DFT results

Ag (Fm$\bar{3}$m, No. 225), freestanding nanowire (growth direction [111], diameter 0.98 nm), periodic cell containing 31 atoms by r2SCAN meta-GGA (remark: not checked against measurements) => energy per atom relative to the bulk crystal at 0 K 0.506 eV per atom, surface excess energy based on nominal area at 0 K 1.15 J/m2
W (Im$\bar{3}$m, No. 229), unsupported (110) film with a thickness of 0.45 nm, made, 2-layer slab by r2SCAN meta-GGA (remark: not checked against measurements) => energy per atom relative to the bulk crystal at 0 K 1.489 eV per atom, surface excess energy based on nominal area at 0 K 3.35 J/m2